Calculated properties

According to PBE0-D3(BJ)//ωB97X-D3(BJ), the gas-phase EI fragmentation CHClBr2 + e⁻ → [CHClBr]⁺ + Br + 2e⁻ has a thermodynamic threshold (T = 0 K) of 10.67 eV.
At the optB88-vdW//r²SCAN+rVV10 level, the reaction O-H* + MoO2Cl2 → O-MoO2Cl* + HCl on native oxide of Co metal (wurtzite CoO(0001) model, 5.7 bridging OH groups per nm²) (simulation cell cross-section 1.40 nm²) (remark: not checked against measurements; other bonds change too; this method nearly closes the oxide's gap) shows an overall reaction energy, separated reactants to separated products of -1.36 eV.
At the harmonic transition-state theory on RPBE//rev-vdW-DF2 level, CHC(O)CF2O(ads) → CHC(O)CFO(ads) + F(ads) on the Cu(111) surface shows a base-10 logarithm of the forward reaction rate constant in s⁻¹ at 200 °C of 10.8, a base-10 logarithm of the forward reaction rate constant in s⁻¹ at 300 °C of 11.2, a base-10 logarithm of the forward reaction rate constant in s⁻¹ at 400 °C of 11.4 and a log10 of the site-normalized backward rate constant in s⁻¹ at unit coverages, 300 °C of 1.4.
According to rev-vdW-DF2 on r²SCAN+rVV10 geometries, the reaction P=O + H2O → P(OH)-OH of one molecule with one P=O bond in B- and P-doped silica glass with B:P:Si = 3:2:14 (simulated as Si28B6P4O75) (at one 1.45 Å bond picked as typical, with the attacked P bonded to O at 1.45, O at 1.57, O at 1.57 and O at 1.58 Å, and the double bond's O to P at 1.45 Å, the 2nd of 2 such) (remark: not checked against measurements; the glass is a bond-switching model) has an energy of the pre-reaction complex relative to the gas-phase molecule and the bare glass of -0.71 eV.
According to transition-state theory on rev-vdW-DF2//r²SCAN+rVV10, the reaction MoO2(acac)2 → MoO(acac)2* + O* (MoO2(acac)2 = bis(acetylacetonato)dioxomolybdenum) at a full inhibitor layer of butanethiol (bound by BuSH → C4H9S* + ½ H2; 5.9 per nm²), less one molecule per cell, on bare Mo(110) slab (at a gas pressure of 10 Pa, in a 1.54 nm² simulation cell) (remark: not checked against measurements; from a constrained structure, not a true saddle; the inhibitors move aside, over an unknown barrier; the top may be a constrained point on the way into the layer; with estimated vibrations) has a common logarithm of the forward reaction rate coefficient (per second, from the adsorbed state) at 250 °C of -13.9.
At the PBE0-D3(BJ)//ωB97X-D3(BJ) level, the gas-phase ion-pair formation e⁻ + Hhfac → CF3CCHC(O)CF3⁺ (rearranged) + OH⁻ + e⁻ (parent molecule: hexafluoroacetylacetone (enol)) (remark: not checked against measurements) shows a thermodynamic threshold (T = 0 K) of 11.98 eV.
According to r²SCAN+rVV10, N in an interstitial position in α-As2Te3 (remark: this charge state isn't settled) has a nearest-neighbour N–As distance, charge state -1 of 1.77 Å.
At the rev-vdW-DF2 level, an ordered monolayer of the thiol C11H22S (R-SH → RS* + ½ H2, R = undec-10-enyl) on unmodified ruthenium (0001) (coverage 5.29 molecules nm⁻², 1 per surface cell) (remark: this kind of calculation missed its lab check; such tilts were far too large) shows a tail tilt angle θ from the surface normal of 7 degrees.
According to CCSD(T)//ωB97X-D3(BJ), the gas-phase silylation reaction Al(CH3)2Cl + SiH2Cl2 → Al(SiHCl2)(CH3)2 + HCl (remark: not checked against measurements) has an activation enthalpy at 298 K relative to the separated reactants on the singlet surface of 173.5 kJ mol⁻¹.
At the PW6B95-D3(BJ)//ωB97X-D3(BJ) level, the reactant complex of the gas-phase oxidative addition Mo(CO)5 + CH3CH2I → Mo(C2H5)I(CO)5 (singlet) (remark: not checked against measurements) shows a relative enthalpy ΔH at 298 K (isolated reactants taken as zero) of -96.2 kJ mol⁻¹.
At the HSE06+rVV10 on r²SCAN+rVV10 geometries level, 1T-SnS2 monolayer, free-standing, with adjacent upper-face and lower-face S vacancies at minimum separation and one Mo atom (remark: the same calculation in r2SCAN+rVV10 missed its lab check; a lower state that displaces an atom of the sheet isn't counted) shows an adsorption energy at the most stable site, relative to the isolated atom (positive = bound) of 5.09 eV and a ΔE at the most stable site, relative to an adatom on the defect-free sheet of -1.56 eV.
At the r²SCAN on r²SCAN+rVV10 geometries level, the reaction Hf-O + H2 → Hf-H + H-O of one molecule with one Hf-O bond in HfO2 in the amorphous state (single 2.35 Å bond picked for low TS energy, attacked Hf 6-fold coordinated by O, leaving O 3-fold coordinated by Hf with its other bonds at 101° and 139° to this one) (remark: the same calculation in r2SCAN+rVV10 missed its lab check on reaction energies; a learned potential made the glass; other bonds change too; the search is unsure in glasses with a metal) shows a reaction energy ΔE referenced to the isolated molecule and the bare glass, negative if favorable of 0.52 eV.